Simulation summary

| Formula | System | Functional | Remark | Standard reduction potential E° versus the standard hydrogen electrode [V] |
|---|---|---|---|---|
| the aqueous half-reaction [MoOF5]⁻ + H⁺ + e⁻ ⇌ [MoF5(OH)]⁻ | - | ωB97M-V/SMD//B3LYP-D4 with no outer waters | this method missed its lab check; the method's mean absolute error on like measurements is 0.49 V | 0.28 |
| aqueous half-reaction [RuF5(H2O)]⁻ + e⁻ ⇌ [RuF5(H2O)]²⁻ | - | PBE0-D3(BJ)/SMD//B3LYP-D4 with no outer waters and a literature proton hydration energy | the same calculation in ωB97M-V/SMD missed its lab check; the method's mean absolute error on like measurements is 0.38 V | -0.11 |
| aqueous half-reaction [Cu(CH3S)(H2O)4]⁺ + e⁻ ⇌ [Cu(CH3S)(H2O)2] + 2 H2O | ligand, in any protonation state: methanethiolate | ωB97M-V/SMD//B3LYP-D4 with no outer waters and a literature proton hydration energy | this method missed its lab check; the method's mean absolute error on like measurements is 0.49 V | 0.73 |
| aqueous half-reaction [RuO3(OH)(H2O)] + H⁺ + e⁻ ⇌ [RuO(OH)4] | - | LC-ωPBE-D3(BJ)/SMD//B3LYP-D4 with no outer waters | the same calculation in ωB97M-V/SMD missed its lab check; the method's mean absolute error on like measurements is 0.44 V | 1.99 |
| aqueous half-reaction [MoO(OH)3(H2O)] + H2O + e⁻ ⇌ [Mo(OH)5(H2O)]⁻ | - | ωB97M-V/SMD//B3LYP-D4 with 12 explicit outer waters | the method's mean absolute error on like measurements is 0.19 V | -0.64 |
| aqueous half-reaction [Ru(C2H3O2)(H2O)5]²⁺ + e⁻ ⇌ [Ru(C2H3O2)(H2O)5]⁺ | ligand, in any protonation state: acetate | ωB97M-V/C-PCM//B3LYP-D4 with no outer waters and a literature proton hydration energy | the same calculation in ωB97M-V/SMD missed its lab check | 1.03 |
| aqueous half-reaction [RuF3(OH)2(H2O)]⁻ + e⁻ ⇌ [RuF3(OH)2(H2O)]²⁻ | - | LC-ωPBE-D3(BJ)/SMD//B3LYP-D4 with no outer waters and a literature proton hydration energy | the same calculation in ωB97M-V/SMD missed its lab check; the method's mean absolute error on like measurements is 0.44 V | -0.27 |
| aqueous half-reaction [SnCl2(OH)2(H2O)2] + 2 H⁺ + 2 e⁻ ⇌ [SnCl2(H2O)2] + 2 H2O | - | ωB97M-V/SMD//B3LYP-D4 with 12 explicit outer waters plus a DLPNO-CCSD(T) correction found without them | the method's mean absolute error on like measurements is 0.09 V | 0.08 |
| aqueous half-reaction [Co(HO2)(H2O)5]²⁺ + e⁻ ⇌ [Co(HO2)(H2O)5]⁺ | ligand, in any protonation state: peroxide | ωB97M-V/C-PCM//B3LYP-D4 with no outer waters and a literature proton hydration energy | the same calculation in ωB97M-V/SMD missed its lab check; a ligand is largely a radical, so the oxidation state is only formal | 1.37 |
| aqueous half-reaction [CrO2Cl2(H2O)2] + 3 H⁺ + 3 e⁻ ⇌ [CrCl2(OH)(H2O)3] | - | PBE0-D3(BJ)/SMD//B3LYP-D4 with no outer waters | the same calculation in ωB97M-V/SMD missed its lab check; the method's mean absolute error on like measurements is 0.38 V | 1.66 |
| the aqueous half-reaction [MoO2Cl(OH)(H2O)2] + e⁻ ⇌ [MoOCl(OH)3(H2O)]⁻ | - | ωB97M-V/SMD//B3LYP-D4 with 12 explicit outer waters | the method's mean absolute error on like measurements is 0.19 V | 0.12 |
| the aqueous half-reaction [Cu(H2PO4)(H2O)5]⁺ + e⁻ ⇌ [Cu(H2PO4)(H2O)3] + 2 H2O | ligand, in any protonation state: phosphate | ωB97M-V/C-PCM//B3LYP-D4 with no outer waters and a literature proton hydration energy | the same calculation in ωB97M-V/SMD missed its lab check | 0.57 |
| aqueous half-reaction [Sn(HPO4)(OH)4(H2O)]²⁻ + 2 H⁺ + 2 e⁻ ⇌ [Sn(HPO4)(OH)2]²⁻ + 3 H2O | ligand, in any protonation state: phosphate | ωB97M-V/SMD//B3LYP-D4 with 12 explicit outer waters | the method's mean absolute error on like measurements is 0.19 V | 0.08 |
| aqueous half-reaction [CoF4(H2O)2]⁻ + e⁻ ⇌ [CoF4]²⁻ + 2 H2O | - | ωB97M-V/SMD//B3LYP-D4 with no outer waters and a literature proton hydration energy | this method missed its lab check; the method's mean absolute error on like measurements is 0.49 V | 1.38 |
| aqueous half-reaction [MnCl(H2O)5]²⁺ + e⁻ ⇌ [MnCl(H2O)5]⁺ | - | LC-ωPBE-D3(BJ)/SMD//B3LYP-D4 with no outer waters and a literature proton hydration energy | the same calculation in ωB97M-V/SMD missed its lab check; the method's mean absolute error on like measurements is 0.44 V | 1.97 |
| aqueous half-reaction [Fe(C2H3N3)(H2O)5]³⁺ + e⁻ ⇌ [Fe(C2H3N3)(H2O)5]²⁺ | ligand, in any protonation state: 1,2,4-triazole | PBE0-D3(BJ)/SMD//B3LYP-D4 with 12 explicit outer waters | the method's mean absolute error on like measurements is 0.19 V | 1.12 |
| the aqueous half-reaction [Cu(C3H5NO2S)(H2O)3] + e⁻ ⇌ [Cu(C3H5NO2S)(H2O)]⁻ + 2 H2O | ligand, in any protonation state: L-cysteinate | r2SCAN-D4/SMD//B3LYP-D4 with 12 explicit outer waters | the method's mean absolute error on like measurements is 0.30 V | -0.40 |
| aqueous half-reaction [Pd(OH)6]²⁻ + 2 H⁺ + 2 e⁻ ⇌ [Pd(OH)4]²⁻ + 2 H2O | - | r2SCAN-D4/SMD//B3LYP-D4 with no outer waters | the same calculation in ωB97M-V/SMD missed its lab check; the method's mean absolute error on like measurements is 0.26 V | 0.88 |
| aqueous half-reaction [Ce(HO2)3(H2O)4]⁺ + e⁻ ⇌ [Ce(HO2)3(H2O)3] + H2O | ligand, in any protonation state: peroxide | PBE0-D3(BJ)/SMD//B3LYP-D4 with no outer waters and a literature proton hydration energy | the same calculation in ωB97M-V/SMD missed its lab check; the method's mean absolute error on like measurements is 0.38 V | 0.43 |
| aqueous half-reaction [Fe(NH3)6]³⁺ + e⁻ ⇌ [Fe(NH3)6]²⁺ | - | r2SCAN-D4/SMD//B3LYP-D4 with no outer waters and a literature proton hydration energy | the same calculation in ωB97M-V/SMD missed its lab check; the method's mean absolute error on like measurements is 0.26 V | 0.18 |
| aqueous half-reaction [Cu(C4H5NO4)(H2O)3] + e⁻ ⇌ [Cu(C4H5NO4)(H2O)]⁻ + 2 H2O | ligand, in any protonation state: iminodiacetate | ωB97M-V/SMD//B3LYP-D4 with 12 explicit outer waters | the method's mean absolute error on like measurements is 0.19 V | -0.37 |
| aqueous half-reaction [Ru(H2PO4)(H2O)5]²⁺ + e⁻ ⇌ [Ru(H2PO4)(H2O)5]⁺ | ligand, in any protonation state: phosphate | PBE0-D3(BJ)/SMD//B3LYP-D4 with no outer waters and a literature proton hydration energy | the same calculation in ωB97M-V/SMD missed its lab check; the method's mean absolute error on like measurements is 0.38 V | 0.40 |
| the aqueous half-reaction [Cu(C3H4N2)(H2O)4]²⁺ + e⁻ ⇌ [Cu(C3H4N2)(H2O)2]⁺ + 2 H2O | ligand, in any protonation state: imidazole | PBE0-D3(BJ)/SMD//B3LYP-D4 with no outer waters and a literature proton hydration energy | the same calculation in ωB97M-V/SMD missed its lab check; the method's mean absolute error on like measurements is 0.38 V | 0.64 |
| aqueous half-reaction [CeF5(H2O)2]⁻ + e⁻ ⇌ [CeF5]²⁻ + 2 H2O | - | LC-ωPBE-D3(BJ)/SMD//B3LYP-D4 with no outer waters and a literature proton hydration energy | the same calculation in ωB97M-V/SMD missed its lab check; the method's mean absolute error on like measurements is 0.44 V | 0.61 |
| half-reaction [Ti(OH)3(H2O)3]⁺(aq) + H⁺(aq) + e⁻ → [Ti(OH)2(H2O)4]⁺(aq) | - | ωB97M-V/SMD//B3LYP-D4 with no outer waters | this method missed its lab check; the method's mean absolute error on like measurements is 0.49 V | -0.05 |
| aqueous half-reaction [Co(C6H5N3)(H2O)5]³⁺ + e⁻ ⇌ [Co(C6H5N3)(H2O)5]²⁺ | ligand, in any protonation state: benzotriazole | ωB97M-V/SMD//B3LYP-D4 with no outer waters and a literature proton hydration energy | this method missed its lab check; the method's mean absolute error on like measurements is 0.49 V | 2.61 |
| aqueous half-reaction [TeOF5]⁻ + 2 H⁺ + 2 e⁻ ⇌ [TeF5(H2O)]⁻ | - | PBE0-D3(BJ)/SMD//B3LYP-D4 with 12 explicit outer waters | the method's mean absolute error on like measurements is 0.19 V | 1.27 |
| aqueous half-reaction [Cu(S2O3)(H2O)3] + e⁻ ⇌ [Cu(S2O3)(H2O)3]⁻ | ligand, in any protonation state: thiosulfate | PBE0-D3(BJ)/SMD//B3LYP-D4 with no outer waters and a literature proton hydration energy | the same calculation in ωB97M-V/SMD missed its lab check; the method's mean absolute error on like measurements is 0.38 V | 0.34 |
| aqueous half-reaction [RuF2(OH)3(H2O)]⁻ + e⁻ ⇌ [RuF2(OH)3(H2O)]²⁻ | - | PBE0-D3(BJ)/SMD//B3LYP-D4 with 12 explicit outer waters | the method's mean absolute error on like measurements is 0.19 V | 0.14 |
| the aqueous half-reaction [RuF(OH)3(H2O)2] + e⁻ ⇌ [RuF(OH)3(H2O)2]⁻ | - | LC-ωPBE-D3(BJ)/SMD//B3LYP-D4 with no outer waters and a literature proton hydration energy | the same calculation in ωB97M-V/SMD missed its lab check; the method's mean absolute error on like measurements is 0.44 V | -0.10 |
| aqueous half-reaction [Ru(NH3)(H2O)5]³⁺ + e⁻ ⇌ [Ru(NH3)(H2O)5]²⁺ | - | r2SCAN-D4/SMD//B3LYP-D4 with 12 explicit outer waters | the method's mean absolute error on like measurements is 0.30 V | -0.25 |
| aqueous half-reaction [MoO3F(H2O)2]⁻ + H⁺ + e⁻ ⇌ [MoOF(OH)3]⁻ + H2O | - | r2SCAN-D4/SMD//B3LYP-D4 with 12 explicit outer waters | the method's mean absolute error on like measurements is 0.30 V | -0.35 |